Calculated properties

Within LAK on r²SCAN geometries, an In atom (bonded to 6 O; 2.73 Å from the defect) at interstitial H (charge -1; as a hydroxyl; nearest metals Zn at 2.5 Å, Zn at 2.5 Å, Zn at 2.6 Å, Zn at 2.6 Å and In at 2.7 Å) in amorphous In-Zn oxide (In:Zn = 1:2) (remark: such values missed their lab check, which had only other elements; a learned potential made the glass; it may ionize in a larger cell; metals trap two of the electrons, and in HSE06 such forms are almost never as stable as charge +1; the sign means little, as η is near 1) is found to have a quadrupole coupling constant C_Q of ¹¹⁵In of -163 MHz.

An O atom (bonded to 1 In, 1 Ga and 1 Zn; 3.44 Å from the defect) at an O vacancy holding one H (charge +1; as H on metal; the missing O was bonded to 1 Ga and 2 Zn; nearest metals Ga at 1.7 Å, Zn at 1.8 Å, Zn at 2.4 Å, Zn at 3.3 Å and Zn at 3.4 Å) in a-InGaZnO4 at a low density of 5.53 g/cm³ was studied in LAK on r²SCAN geometries (remark: such values missed their lab check; a learned potential made the glass), where its ¹⁷O quadrupole coupling constant (C_Q) equals 5.29 MHz.